Simulation summary

1. RbCl2 (I4/mmm), neutral Ar in an interstitial position (Ar_i), 30-atom simulation cell: WC calculated largest spacing between adjacent energy levels near the Fermi level 2.600 eV, calculated occupied-unoccupied gap 2.600 eV
2. KGdTe2 (R-3m): HSE06 (remark: doubtful: the k-points may have missed a band edge, or a crossing of bands) calculated largest spacing between adjacent energy levels near the Fermi level 2.375 eV, calculated occupied-unoccupied gap 2.375 eV